DFT results

## Ca<sub>2</sub>Cu<sub>15</sub>Ag<sub>2</sub> intermetallic (R-3m, No. 166)
r2SCAN results
shortest Cu–Cu distance: 2.46 Å
shortest Ag–Ag distance: 2.61 Å
shortest Ca–Ag bond length: 3.00 Å

## potassium yttrium plutonium chloride (KYPuCl<sub>6</sub>) (P-31c, No. 163)
r2SCAN+rVV10 results
shortest Y–Cl bond length: 2.65 Å
shortest Pu–Cl bond length: 2.84 Å
shortest K–Cl bond length: 3.09 Å